First-principles data

At the HSE06 level, LaNi3PtAl6 (space group Amm2) shows a calculated band gap of 0.00 eV.
At the r²SCAN level, cubic AlMgBr6 (space group Fm-3m, no. 225) shows an energy of formation of -1.12 eV/atom.